{"compound": "amorphous indium gallium zinc oxide with an atomic ratio of In:Ga:Zn = 2:3:1", "system": "O atom (bonded to 1 In and 2 Ga; 2.42 Å from the defect) at interstitial H (charge +1; as a hydroxyl; nearest metals Ga at 2.4 Å, Ga at 2.5 Å, Ga at 2.6 Å, In at 2.8 Å and Zn at 2.8 Å)", "method": "HSE06 on r2SCAN geometries", "remark": "such values missed their lab check; a learned potential made the glass", "¹⁷O C_Q [MHz]": 5.04}
{"compound": "amorphous Ga-Zn oxide (Ga:Zn = 5:1)", "system": "O atom (bonded to 3 Ga and 1 Zn at 1.87 to 2.42 Å), defect-free, quenched sample 6", "method": "r²SCAN", "remark": "such values missed their lab check; a learned potential made the glass", "¹⁷O C_Q [MHz]": 4.75, "quadrupolar asymmetry parameter ηQ": 0.74}
{"compound": "amorphous In-Ga-Zn oxide (In:Ga:Zn = 1:4:1)", "system": "O atom (bonded to 3 Ga; 3.48 Å from the defect) at an O vacancy holding two H (charge +2; as one H on metal and a hydroxyl; the missing O was bonded to 2 Ga and 1 Zn; nearest metals Ga at 1.9 Å, Ga at 2.2 Å, Zn at 2.6 Å, Ga at 3.0 Å and Ga at 3.6 Å)", "method": "HSE06 on r2SCAN geometries", "remark": "such values missed their lab check; a learned potential made the glass", "¹⁷O C_Q [MHz]": 5.56}
{"compound": "amorphous In-Ga-O with In:Ga = 1:5", "system": "O atom (bonded to 3 Ga; 3.85 Å from the defect) at interstitial H (charge -1; as a hydroxyl; nearest metals Ga at 2.3 Å, Ga at 2.5 Å, Ga at 2.6 Å, Ga at 2.7 Å and Ga at 2.7 Å)", "method": "HSE06 on r2SCAN geometries", "remark": "such values missed their lab check; a learned potential made the glass; metals trap two of the electrons, and in HSE06 such forms are almost never as stable as charge +1; includes a lasting rearrangement of the glass", "¹⁷O C_Q [MHz]": 4.69}
{"compound": "amorphous In-Ga oxide (In:Ga = 1:2)", "system": "O atom (bonded to 1 In and 2 Ga; 2.43 Å from the defect) at interstitial H (charge -1; as a hydroxyl; nearest metals Ga at 2.4 Å, Ga at 2.6 Å, In at 2.7 Å, Ga at 2.9 Å and In at 2.9 Å)", "method": "r²SCAN", "remark": "such values missed their lab check; a learned potential made the glass; metals trap two of the electrons, and in HSE06 such forms are almost never as stable as charge +1; includes a lasting rearrangement of the glass", "¹⁷O C_Q [MHz]": 4.28, "quadrupolar asymmetry parameter ηQ": 0.47}